Computed values

1. amorphous gallium zinc oxide with an atomic Ga:Zn ratio of 2:1, O atom (bonded to 3 Ga; to 2 Ga and 1 Zn without the defect; 2.02 Å from the defect) at an O vacancy holding one H (charge +1; as H on metal; the missing O was bonded to 2 Ga and 1 Zn; nearest metals Ga at 1.6 Å, Zn at 1.9 Å, Ga at 2.1 Å, Zn at 3.4 Å and Zn at 3.7 Å): LAK on r2SCAN geometries (remark: such values missed their lab check; a learned potential made the glass) C_Q(¹⁷O) 4.89 MHz
2. amorphous In-Ga-Zn oxide (In:Ga:Zn = 3:2:1), O atom (bonded to 1 In, 1 Ga and 1 Zn at 1.83 to 2.04 Å), defect-free, quenched sample 5: r2SCAN with semicore states (remark: such values missed their lab check; a learned potential made the glass) C_Q(¹⁷O) 5.46 MHz
3. amorphous indium gallium oxide with an atomic In:Ga ratio of 1:2, O atom (bonded to 2 In and 1 Ga; 2.99 Å from the defect) at an O vacancy with one H 4.3 Å away (charge +1; as H on metal; the missing O was bonded to 1 In and 2 Ga; the metals nearest to the vacant site are Ga at 1.9 Å, In at 2.0 Å, Ga at 2.3 Å, In at 2.9 Å and Ga at 3.5 Å): r2SCAN meta-GGA (remark: such values missed their lab check; a learned potential made the glass) C_Q(¹⁷O) 5.10 MHz, asymmetry parameter of the nuclear quadrupole interaction 0.74
4. amorphous phase of In-Ga-Zn-O with 1:2:1 cation stoichiometry, O atom (bonded to 1 In, 1 Ga and 1 Zn; 3.31 Å from the defect) at an O vacancy (charge 0; the missing O was bonded to 1 In, 1 Ga and 1 Zn; nearest metals Ga at 1.6 Å, Zn at 1.8 Å, In at 2.5 Å, Zn at 3.2 Å and Ga at 3.3 Å): HSE06 on r2SCAN geometries (remark: such values missed their lab check; a learned potential made the glass) C_Q(¹⁷O) 5.69 MHz